Simulation summary

Crystal	Symmetry	Case	Functional	Remark	Result
Zr2Si	I4/mcm, No. 140	-	r²SCAN	-	net spin moment 0.0 μB per atom
Ni8BeGe3	Pm, No. 6	-	r²SCAN	-	V/N 11 Å^3/atom
CuMg30AlO32	P4/mmm, No. 123	-	HSE	-	V/N 9 Å^3/atom
Be4BC	P4/mmm, No. 123	spin-orbit: if heavy	r²SCAN	-	Allen-Dynes logarithmic average frequency ωln (r2SCAN, any SOC correction included) 55.2 meV; clean-limit λL (r2SCAN, SOC-corrected where applicable) 38 nm; intrinsic coherence length ξ0 (r²SCAN, SOC-corrected where applicable) 558 nm; relative spread of the superconducting gap over the Fermi surface (r2SCAN, with any SOC correction) 34 %; product λ⟨ω²⟩ of EPC constant and mean square phonon frequency in r2SCAN, with any SOC correction 1710 meV²
TbB12	Fm-3m, No. 225	-	r2SCAN, at 300 K with vibrations	-	r2SCAN volume at 300 K including vibrational effects 8.21 Å^3/atom
ordered Ge0.75Si0.25S2	I-4, No. 82	-	r²SCAN	-	εs 6
Ho2AgIn3	P3m1, No. 156	-	r²SCAN	4f moments left out	net spin moment 0.0 μB per atom
AgUS3	C2/m, No. 12	-	r²SCAN	-	bulk modulus K 26 GPa
SrCa3Sb4S8F4	P1, No. 1	-	DD-r2SCANH with spin-orbit coupling	-	calculated VBM–CBM gap 1.9 eV
ZrN	P6_3/mmc, No. 194	-	r2SCAN+rVV10	-	minimum plasma energy over polarizations 1.86 eV; ratio of the second-largest to the largest principal plasma energy 0.59; fraction of incident solar radiation absorbed by a flat surface 40 %; visible light transmission (VLT) at 10 nm film thickness 30 %; Q_LSP (−ε′/ε″) at 633 nm 0.62; reflectance at 633 nm 71 %
TlBi2SbTe2I6(001) surface	C2, No. 5	-	r2SCAN+rVV10	-	VBM depth below vacuum 5.7 eV
Ba4ScCrMo2O12	R-3m, No. 166	-	r²SCAN	-	highest magnetic moment on any atom 2.25 μB; magnetisation μ0M 0.04 T; spin polarization ratio at the Fermi energy (absolute value) 100 %; energetic preference for ferromagnetism over the lowest-lying alternative ordering 38 meV per magnetic atom
Cs2Ni2W3O12	C2/m	-	r2SCAN+U	-	formation enthalpy -2.0 eV per atom
Ca2HgCdS4	R-3m	-	r2SCAN+rVV10	-	calculated VBM–CBM gap 2.1 eV
TiSiS	P4/nmm, No. 129	-	r²SCAN	-	shear modulus 99 GPa; E-modulus 239 GPa
YCu2Ga	Fm-3m	-	LDA	-	calculated VBM–CBM gap 0.0 eV